First-principles data

compound; symmetry; functional; DOS near EF (about ±0.2 eV) [states/eV per atom]
Pt2RhCu5; I4/mmm; DFT-HSE06; 0.543